NiAs-type IrSn [P63/mmc], (100) surface, 10.0 Å film by SOGGA -> density of states N(E) averaged over approximately EF ± 0.2 eV 0.643 states/eV per atom
Y4ScSb5, (100) film, about 14 Å thick ({310} on the underlying cubic axes) by HSE06 -> density of states N(E) averaged over approximately EF ± 0.2 eV 0.095 states/eV per atom
Sc4Ni2GaGe4 (110) [No. 12], d_slab = 11.4 Å by HSE06 -> density of states N(E) averaged over approximately EF ± 0.2 eV 0.381 states/eV per atom
ScNiSn, (100)-oriented film, t ≈ 10 Å, outermost Sn atoms replaced with Ge by HSE06 -> density of states N(E) averaged over approximately EF ± 0.2 eV 0.372 states/eV per atom
WMn2Ga (110) [No. 123], d_slab = 4.2 Å by HSE06 -> density of states N(E) averaged over approximately EF ± 0.2 eV 0.348 states/eV per atom, spin polarization near the Fermi level -27.26 %, maximum site-projected spin moment 3.559 μ_B
WRu3Al2, (110) film, about 8 Å thick ({110} on the underlying cubic axes), with Ni for the outermost Al by HISS -> density of states N(E) averaged over approximately EF ± 0.2 eV 0.460 states/eV per atom
SbVO4 (001) [No. 14], d_slab = 7.7 Å by WC (remark: not the ground state) -> density of states N(E) averaged over approximately EF ± 0.2 eV 0.325 states/eV per atom, spin polarization near the Fermi level 87.85 %, maximum site-projected spin moment 1.228 μ_B
ordered LaIn0.5Ga0.5 (110) [No. 123], d_slab = 5.4 Å by PBEsol (remark: doubtful) -> density of states N(E) averaged over approximately EF ± 0.2 eV 0.796 states/eV per atom
SrSc4Zn5, (110)-oriented film, ≈7-Å-thick layer with the outermost Sr substituted by Na, indices in the ordered crystal's lattice basis by HSE06 -> density of states N(E) averaged over approximately EF ± 0.2 eV 0.670 states/eV per atom
NiAgCu5 (11-20) [No. 160], d_slab = 3.9 Å by r2SCAN+rVV10 (remark: doubtful) -> density of states N(E) averaged over approximately EF ± 0.2 eV 0.377 states/eV per atom, spin polarization near the Fermi level -30.37 %
PdNiSn [No. 11] by PBEsol -> density of states N(E) averaged over approximately EF ± 0.2 eV 0.421 states/eV per atom, Voigt–Reuss–Hill shear modulus 44.03 GPa, Young's modulus E in the Hill approximation 120.3 GPa, Voigt-Reuss-Hill Poisson ratio ν_VRH 0.366, aggregate compressional wave velocity VP 4.499 km/s, transverse wave speed cT in a polycrystalline solid 2.069 km/s
Ti3Fe2Pd, (110)-oriented film, ≈8-Å-thick layer with the outermost Fe substituted by Co, indices in the ordered crystal's lattice basis by PBEsol -> density of states N(E) averaged over approximately EF ± 0.2 eV 0.837 states/eV per atom
ScHfZn2, (110) film, about 9 Å thick, with Ag for the outermost Hf by r2SCAN -> density of states N(E) averaged over approximately EF ± 0.2 eV 0.662 states/eV per atom
AuCu (110) [No. 221], d_slab = 8.6 Å by LDA (remark: doubtful) -> density of states N(E) averaged over approximately EF ± 0.2 eV 0.282 states/eV per atom
LaIrAs2 (11-20) [No. 166], d_slab = 4.1 Å by GAM -> density of states N(E) averaged over approximately EF ± 0.2 eV 0.962 states/eV per atom
Sc3In2Se6 (010) [No. 12], d_slab = 11.5 Å by r2SCAN -> density of states N(E) averaged over approximately EF ± 0.2 eV 0.243 states/eV per atom
VMo2 (010) [No. 63], d_slab = 13.0 Å by r2SCAN -> density of states N(E) averaged over approximately EF ± 0.2 eV 0.681 states/eV per atom
Ag6Cu (10-11) [No. 148], d_slab = 14.2 Å by MGGAC -> density of states N(E) averaged over approximately EF ± 0.2 eV 0.295 states/eV per atom
Zr2Ni3Sn2 [R3m], (11-20) surface, 10.9 Å film by HSE06 -> density of states N(E) averaged over approximately EF ± 0.2 eV 0.312 states/eV per atom
Y2Ni2Se (10-11) [No. 166], d_slab = 13.4 Å by BEEF-vdW -> density of states N(E) averaged over approximately EF ± 0.2 eV 0.846 states/eV per atom, spin polarization near the Fermi level -1.39 %, maximum site-projected spin moment 0.076 μ_B
Hf2WSi2 (100) [No. 127], d_slab = 13.2 Å by r2SCAN+SOC -> density of states N(E) averaged over approximately EF ± 0.2 eV 0.587 states/eV per atom
FePd2Cu, (100) film, about 8 Å thick ({110} on the underlying tetragonal axes), with Ag for the outermost Cu by r2SCAN -> density of states N(E) averaged over approximately EF ± 0.2 eV 0.628 states/eV per atom, spin polarization near the Fermi level -58.67 %, maximum site-projected spin moment 3.540 μ_B
LaNiRhSn2 (100) [No. 129], d_slab = 4.4 Å by r2SCAN (remark: doubtful) -> density of states N(E) averaged over approximately EF ± 0.2 eV 0.842 states/eV per atom
CaPdIn2 (001) [No. 63], d_slab = 11.6 Å by vdW-DF3-opt1 -> density of states N(E) averaged over approximately EF ± 0.2 eV 0.559 states/eV per atom